Calculated properties

PET-OMat-S (machine-learned potential) gives Mg5ZnO6 [P-6m2] an average κL at room temperature of 26.18 W/(m·K), a κL perpendicular to c at room temperature of 24.41 W/(m·K), a phonon thermal conductivity along the c-axis at room temperature of 29.72 W/(m·K) and a mean phonon thermal conductivity κph at room temperature, excluding phonon-isotope scattering of 27.21 W/(m·K).

r²SCAN+SOC gives TaMoSSe3 [P3m1] (remark: doubtful: it includes the strain energy of another functional's geometry) a formation energy per atom of -0.90 eV atom⁻¹.